DFT results

1. perovskite CdSnO₃: G0W0 from r²SCAN (with r²SCAN's spin-orbit coupling added) theoretical least direct gap by G0W0 with spin-orbit coupling 2.83 eV, theoretical excess of the least direct gap over the band gap by G0W0 with spin-orbit coupling 0.00 eV
2. sodium niobium oxide NaNbO₂ (P6₃/mmc, No. 194): G0W0 from r²SCAN (with r²SCAN's spin-orbit coupling added) theoretical least direct gap by G0W0 with spin-orbit coupling 2.39 eV, theoretical excess of the least direct gap over the band gap by G0W0 with spin-orbit coupling 0.06 eV
3. OsSbSe (P2₁/c, No. 14): G0W0 from r²SCAN (with r²SCAN's spin-orbit coupling added) theoretical least direct gap by G0W0 with spin-orbit coupling 1.53 eV, theoretical excess of the least direct gap over the band gap by G0W0 with spin-orbit coupling 0.17 eV
4. AlSi4C4N (Pmn21): G0W0 from r²SCAN theoretical least direct gap by G0W0 with spin-orbit coupling 2.71 eV, theoretical excess of the least direct gap over the band gap by G0W0 with spin-orbit coupling 0.04 eV
5. KSr(NH)(NH₂) (P2₁/m, No. 11): G0W0 from r²SCAN (with r²SCAN's spin-orbit coupling added) theoretical least direct gap by G0W0 with spin-orbit coupling 3.38 eV, theoretical excess of the least direct gap over the band gap by G0W0 with spin-orbit coupling 0.02 eV
6. AsS3 (I213): G0W0 from r²SCAN (with r²SCAN's spin-orbit coupling added) theoretical least direct gap by G0W0 with spin-orbit coupling 3.51 eV, theoretical excess of the least direct gap over the band gap by G0W0 with spin-orbit coupling 0.03 eV
7. CsAsF6 (R-3): G0W0 from r²SCAN (with r²SCAN's spin-orbit coupling added) theoretical least direct gap by G0W0 with spin-orbit coupling 11.28 eV, theoretical excess of the least direct gap over the band gap by G0W0 with spin-orbit coupling 0.03 eV
8. Sc₂ON₂H₂ (P3̄m1, No. 164): G0W0 from r²SCAN theoretical least direct gap by G0W0 with spin-orbit coupling 5.06 eV, theoretical excess of the least direct gap over the band gap by G0W0 with spin-orbit coupling 0.29 eV
9. potassium zirconium oxide K₂ZrO₃ (Pnma, No. 62): G0W0 from r²SCAN (with r²SCAN's spin-orbit coupling added) theoretical least direct gap by G0W0 with spin-orbit coupling 6.10 eV, theoretical excess of the least direct gap over the band gap by G0W0 with spin-orbit coupling 0.00 eV
10. ZnInAsTe (Pmn2₁, No. 31): G0W0 from r²SCAN (with r²SCAN's spin-orbit coupling added) theoretical least direct gap by G0W0 with spin-orbit coupling 1.15 eV, theoretical excess of the least direct gap over the band gap by G0W0 with spin-orbit coupling 0.00 eV
11. CsNbTeO₆ (P312, No. 149): G0W0 from r²SCAN (with r²SCAN's spin-orbit coupling added) theoretical least direct gap by G0W0 with spin-orbit coupling 4.33 eV, theoretical excess of the least direct gap over the band gap by G0W0 with spin-orbit coupling 0.00 eV
12. barium vanadium tungsten oxide BaV₂WO₆ (Amm2, No. 38): G0W0 from r²SCAN (with r²SCAN's spin-orbit coupling added) theoretical least direct gap by G0W0 with spin-orbit coupling 1.47 eV, theoretical excess of the least direct gap over the band gap by G0W0 with spin-orbit coupling 0.00 eV
13. lead chloride PbCl₄ (C2/c, No. 15): G0W0 from r²SCAN (with r²SCAN's spin-orbit coupling added) theoretical least direct gap by G0W0 with spin-orbit coupling 4.01 eV, theoretical excess of the least direct gap over the band gap by G0W0 with spin-orbit coupling 0.00 eV
14. Li₂BeZnGa₂As₄ (P4̄m2, No. 115): G0W0 from r²SCAN (with r²SCAN's spin-orbit coupling added) theoretical least direct gap by G0W0 with spin-orbit coupling 1.60 eV, theoretical excess of the least direct gap over the band gap by G0W0 with spin-orbit coupling 0.06 eV
15. PbZn₂(PO₄)₂ (P2₁/c, No. 14): G0W0 from r²SCAN (with r²SCAN's spin-orbit coupling added) theoretical least direct gap by G0W0 with spin-orbit coupling 6.67 eV, theoretical excess of the least direct gap over the band gap by G0W0 with spin-orbit coupling 0.08 eV
16. BeZnGaAlSbAsTe₂ (R3m, No. 160): G0W0 from r²SCAN (with r²SCAN's spin-orbit coupling added) theoretical least direct gap by G0W0 with spin-orbit coupling 1.41 eV, theoretical excess of the least direct gap over the band gap by G0W0 with spin-orbit coupling 0.00 eV